Computed values

crystal, space group, system, method, remark, result
MgLa₃Al₂, P-3m1, "(10-10) slab, t_film = 9.3 Å", PBEsol, -, calculated band gap 0.00 eV
SrSiAs₂, -, "(110) film, ≈10-Å-thick layer with the outermost As substituted by Sb, indices in the ordered crystal's lattice basis", HLE16, -, calculated smallest direct gap 1.366 eV
Ir₆CoNi, C2/m, -, r2SCAN+rVV10, -, density of states within about 0.4 eV of the Fermi level 0.929 states/eV per atom; spin polarisation near the Fermi level -17.00 %; largest spin moment on one atom 2.002 μB
FeCo₆P₄, P-6m2, "neutral P vacancy (9-fold site), 33-atom supercell", PBEsol+DMFT, not the ground state, largest lasting moment of a d shell in the paramagnet 2.449 μB; largest instantaneous moment of a d shell 2.664 μB
SnGe₅Te₆, Cm, "neutral Te interstitial, 36-atom supercell", WC, -, calculated gap between filled and empty levels 0.096 eV
TaOCl₂Br, C2/m, -, optPBE-vdW, -, calculated widest gap near the Fermi level 2.702 eV; calculated gap between filled and empty levels 2.702 eV
BaLaNO, R3m, "(11-20) slab, t_film = 9.4 Å", PBEsol, -, surface energy 0.95 J/m2
CsZnAs, C2/m, -, HSE06, -, calculated widest gap near the Fermi level 1.671 eV; calculated gap between filled and empty levels 1.671 eV
TbTaO4, C2/c, "(010) surface, 10.9 Å film", MACE-MPA-0 (machine-learned potential), -, surface energy 1.18 J/m2
MoIr₂Al, P4/mmm, "(110) slab, t_film = 8.0 Å", MS-PBEl, -, density of states within about 0.2 eV of the Fermi level 0.720 states/eV per atom
SrAu₂SnS₄, I222, "(100) slab, t_film = 12.9 Å", vdW-DF2, -, electron affinity 4.54 eV
In3Ga2P2Sb3, R3m, -, HISS+SOC, "doubtful: the k-points may have missed a band edge, or a crossing of bands", calculated band gap 0.16 eV